First-principles data

Ir2 Si2 Sr1 (I4/mmm, tetragonal), neutral point defect Ir_Si, 45-site supercell, all Δμ = 0 relative to the elemental phases; LDA (remark: doubtful: it includes the strain energy of another functional's geometry); ΔEf: 2.5 eV
Co7 Pd1 (P-6m2, hexagonal), neutral point defect V_Co (site 1 of 3), 24-atom host supercell; PBEsol; DOS within ~0.4 eV of EF: 0.961 states/eV per atom; spin polarization near the Fermi level: -58.39 %; total magnetic moment per cell: 34.07 μB; maximum local spin moment: 1.764 μB
Hf1 In3 Sc2(101) surface (P4/mmm, tetragonal), film thickness 12.2 Å; r²SCAN+D3(BJ)-ATM; work function φ: 3.6 eV
B1 Pt2 Rh4 Sc2 (I4/mmm, tetragonal), point defect Al_B, site fraction 1/4; PBEsol; DOS within ~0.4 eV of EF: 0.665 states/eV per atom
Fe3 Ni1 Pt2(110) surface (P4/mmm, tetragonal), film thickness 5.6 Å; PBEsol+DMFT; largest long-lived d-shell local moment in the paramagnetic state: 2.846 μB; maximum short-time (τ = 0) d-shell moment: 2.984 μB
Pt1 Rh2 S4 (I41/amd, tetragonal), point defect Sb_S, site fraction 1/16; r2SCAN; unit-cell parameter a: 7.017 Å; c-axis lattice parameter: 9.952 Å; average distance from the dopant site to its 4 nearest neighbors: 2.565 Å; relative change in volume per atom: 2.115 %
Ni1 Si1 Ta1 (F-43m, cubic); PBEsol; theoretical band gap: 0.0 eV
Gd4 O9 Sr3 (R3, rhombohedral); optPBE-vdW; maximum local spin moment: 6.772 μB
Ti4NbGe3 (I4/mcm), (101) surface, 11.3 Å film; r2SCAN; surface energy σ: 1.9 J/m^2
Ba2GaSnAs (P-1), neutral Sn-on-As antisite, 30-atom cell, from the pure elements; SevenNet-l3i5 (machine-learned potential); ΔEf: 1.9 eV
Al2 In4 N1 P5 (Pm, monoclinic), neutral point defect P_i, 24-atom host supercell; r2SCAN; displacement d_max of the most displaced host atom: 1.099 Å
Ag2 Fr1 Li1 S2 (C2/m, monoclinic); HSE06; V/N: 34 Å3/atom
Ni9 Sb2 Si1 (P4/mmm, tetragonal); r²SCAN-L; DOS within ~0.4 eV of EF: 0.708 states/eV per atom
SrAu2SnS4 (I222), (010) surface, 15.2 Å film; PBEsol+D3; E_vac − E_CBM: 4.0 eV
Cd1 Ga4 P4 S1 (Cm, monoclinic); HSE06; unit-cell parameter a: 6.739 Å; lattice parameter b: 3.892 Å; c-axis lattice parameter: 16.32 Å; calculated density: 4.287 g/cm3; mean NN distance: 2.371 Å; average distance between S and its 4 nearest neighbours: 2.479 Å
NiCuSb2 (P-3m1), (11-20) surface, 14.2 Å film; r2SCAN; DOS within ~0.2 eV of EF: 0.414 states/eV per atom